Calculated properties

Compound & Symmetry & Functional & Result \\
\hline
Ba2GaO3Cl & P4/nmm, #129 & r²SCAN & ρ_calc 5.72 g/cc; decomposition energy (negative if stable) 51 meV atom⁻¹; atomization energy per atom 5.05 eV atom⁻¹ \\
GaThI & P-3m1, #164 & r²SCAN+rVV10 & ρ_calc 7.88 g/cc; decomposition energy (negative if stable) -44 meV atom⁻¹; atomization energy per atom 4.65 eV atom⁻¹; electronic density of states at the Fermi level N(EF) 0.35 per eV per atom \\